First-principles data

GaBP2 [P3m1], (11-20) surface, 5.3 Å film by WC → CBM depth below vacuum 5.17 eV
TiW [Cmmm], (100) surface, 6.3 Å film by r²SCAN+SOC → DOS within ~0.2 eV of EF 1.511 states/eV per atom
(112̄0) norsethite BaMgC₂O₆ surface [R3̄m, rhombohedral], 5.1-Å-thick slab by PBE+D3(BJ) (remark: doubtful: it includes the strain energy of another functional's geometry) → E_surf 0.90 J m-2
BaSrTiSnO₆ [Pmmm, orthorhombic] by DFT-r2SCAN (remark: doubtful: the cell and its end members may not have kept one structure) → excess enthalpy over a mechanical mixture of P4/mmm Ba₂TiSnO₆ and P4/mmm Sr₂TiSnO₆ 2.717 meV/atom